[DFT (r2SCAN)] Mn2O8Ti3 [C2/m] (remark: not the ground state): mean separation ⟨d⟩ between manganese and its 5 closest neighbors = 2.191 Å